Calculated properties

When NbCo3C4 (#221) is calculated with PET-OMat-S (machine-learned potential), the shear modulus (Hill average) is 105.1 GPa, the Young's modulus (Hill average) is 277.3 GPa, the highest zone-centre vibration of the computed cell is 753.2 cm⁻¹, the Poisson's ratio (Hill average) is 0.319, the longitudinal speed of sound in a polycrystal is 7.406 km/s and the transverse speed of sound in a polycrystal is 3.815 km/s.

When WSiGe (P3212) is calculated with PET-OMAD-S (machine-learned potential), the shear modulus (Hill average) is 122.7 GPa, the Young's modulus (Hill average) is 306.2 GPa, the highest zone-centre vibration of the computed cell is 359.7 cm⁻¹, the energy of mixing from WSi2 and WGe2 in the P6222 structure is 27.60 meV/atom, the Poisson's ratio (Hill average) is 0.248 and the longitudinal speed of sound in a polycrystal is 5.724 km/s.

When SrYGa4 (#119) is calculated with MACE-MPA-0 (machine-learned potential), the shear modulus (Hill average) is 35.86 GPa, the Young's modulus (Hill average) is 88.88 GPa, the elastic constant C11 is 92.43 GPa, the elastic constant C12 is 40.03 GPa, the elastic constant C13 is 32.07 GPa and the elastic constant C33 is 119.6 GPa.

When InGa2AlSe6 (C2/c) is calculated with PET-OMat-S+D3(BJ) (machine-learned potential), the shear modulus (Hill average) is 24.73 GPa, the Young's modulus (Hill average) is 64.64 GPa, the Poisson's ratio (Hill average) is 0.307, the longitudinal speed of sound in a polycrystal is 4.094 km/s, the transverse speed of sound in a polycrystal is 2.162 km/s and the elastic Debye temperature is 250.5 K.